Computed values

## isolated Bi atom on pristine Pnma-NiSi(010) (b < a, c)
transition-state theory on r2SCAN+rVV10 results
remark: this method missed its lab check on barriers; the thin slab distorts; the surface is metastable, as it has a lower form
rate per path of hopping in the second easiest direction (25 °C): 6.9 s⁻¹
rate per path of hopping in the second easiest direction (100 °C): 1300 s⁻¹
rate per path of hopping in the second easiest direction (250 °C): 520000 s⁻¹
rate per path of hopping in the second easiest direction (400 °C): 1.4e+07 s⁻¹

## Cl adatom on clean wz-ZnO(10-10), single-adatom limit
transition-state theory on r2SCAN+rVV10 results
remark: this method missed its lab check on barriers; may depend on the cell and k-mesh
rate per path of hopping in the second easiest direction (25 °C): 2e-06 s⁻¹
rate per path of hopping in the second easiest direction (100 °C): 0.012 s⁻¹
rate per path of hopping in the second easiest direction (250 °C): 250 s⁻¹
rate per path of hopping in the second easiest direction (400 °C): 60000 s⁻¹

## one adsorbed Cu atom on an Mo(211) substrate
transition-state theory on PBEsol with r2SCAN+rVV10's prefactor results
remark: the same calculation in r2SCAN+rVV10 missed its lab check on barriers
rate per path of hopping in the second easiest direction (25 °C): 4.4e-07 s⁻¹
rate per path of hopping in the second easiest direction (100 °C): 0.0027 s⁻¹
rate per path of hopping in the second easiest direction (250 °C): 54 s⁻¹
rate per path of hopping in the second easiest direction (400 °C): 13000 s⁻¹

## a single Rh adatom on two layers of pseudomorphic Rh on Cu(111)
transition-state theory on r2SCAN+rVV10 results
remark: not checked against measurements; a lower route may have been missed; the adatom is partly embedded, or the surface buckles under it; probably depends on the cell's size; the slab's magnetism may be an artefact; the added element's arrangement is assumed; the prefactor is assumed, and may be tenfold off
rate per path of hopping in the second easiest direction (25 °C): 6.7e+06 s⁻¹
rate per path of hopping in the second easiest direction (100 °C): 1.3e+08 s⁻¹
rate per path of hopping in the second easiest direction (250 °C): 4.3e+09 s⁻¹
rate per path of hopping in the second easiest direction (400 °C): 3.2e+10 s⁻¹